First-principles data

GaInO$_{4}$Zn (space group R3m), Pt replacing In, ordered model, charge +1, no free-carrier scattering, 1e20 defects/cm³, 300 K, relaxation-time approximation
functional: PBEsol (partly with r2SCAN force constants) + T-matrix and Boltzmann transport
remark: the same calculation in r2SCAN missed its lab check on dopants that give free carriers; the defect's scattering is probably a little low; the real, disordered material conducts heat much less well
Λ$_{ph}$ at 50% cumulative κ$_{ph}$: 190 nm